{"formula": "Mg4Pd2Zn3", "sg": "#164", "xc": "r2SCAN", "theoretical E_gap [eV]": 0.00}
{"formula": "C7H13Br3OTe", "sg": "P-1", "xc": "r²SCAN+rVV10", "Te–Br nearest-neighbor distance [Å]": 2.64}
{"formula": "FePaMoO6", "sg": "P-31c", "xc": "r²SCAN+U shifted to the HSE06 gap", "theoretical absorption edge offset above Eg [eV]": 0.38, "direct absorption edge (α = 10 μm⁻¹) [eV]": 1.70, "absorption coefficient at 589 nm from direct transitions [per μm]": 16, "ideal solar conversion efficiency of a 0.5 micron thick PV cell without phonon-assisted absorption [%]": 21.6}
{"formula": "Ca2Au3Ga4", "sg": "#64", "xc": "r2SCAN", "DOS(EF) [per eV per atom]": 0.40}